GGA-PBEsol run on 4H-SiC finished: effective mass of electrons = 0.35 m₀ [experiment: electron mass = 0.36 m_e (4H, conductivity)]
GFN1-xTB (tight binding) run on Mo2SSe3 [P3m1], +3.6% uniaxial strain along [0001] (remark: doubtful: it relaxed to a cell whose proportions differ from the given one's by over 8%) finished: effective mass of electrons = 0.88 m₀
GGA-PBEsol run on SiGe [Imm2], +1.6% uniaxial strain along [100] (remark: doubtful: the gap is so narrow that the bands may be inverted) finished: effective mass of electrons = 0.29 m₀
GGA-PBEsol run on scandium indium nitride Sc5In2N7 [#12], -1.5% biaxial strain in the (001) plane finished: effective mass of electrons = 0.37 m₀
SCAN run on AgAsS2 [#166] (remark: doubtful) finished: effective mass of electrons = 0.24 m₀
PW91 run on lutetium scandium aluminum oxide LuScAl2O6 [#225] finished: effective mass of electrons = 0.66 m₀
r2SCAN meta-GGA run on Ge11Si3 [#8] finished: effective mass of electrons = 0.16 m₀
GGA-PBE run on SnGeSe4 [#82], +0.75% biaxial strain in the (001) plane finished: effective mass of electrons = 0.28 m₀